Calculated properties

With SevenNet-l3i5 (machine-learned potential), we obtain for RbLi3Ta4O12 (space group Im-3) a cell volume per atom of 11.6 A^3/atom.